MS1 gives Ca<sub>2</sub>IrH<sub>5</sub> (space group I4mm, #107) a heat of formation of -0.64 eV/atom.

HSE06 gives BaCdCu<sub>2</sub>O<sub>4</sub> (space group Cmmm, #65) a calculated VBM–CBM gap of 0.00 eV.

r2SCAN gives L21 TiCu<sub>2</sub>Al (+3% [110] uniaxial strain, lateral dimensions fixed) a N(E) within ~0.2 eV of E<sub>F</sub> of 0.413 states/eV per atom, a mean magnitude of the group velocity on the Fermi surface of 5.161 10⁵ m/s, an elastic strain energy of 9.453 meV/atom and a longitudinal stress in uniaxial tension (+) or compression (−) of 7.357 GPa.

PBEsol gives Be<sub>2</sub>AuGaSe<sub>4</sub> (space group I-42m, #121) a heat of formation of -0.50 eV/atom.